Computed values

ordered SbSeBr0.25Cl0.75 (P3m1), -3.6% uniaxial strain along [1-100]
functional: N12
calculated band gap E_g: 1.03 eV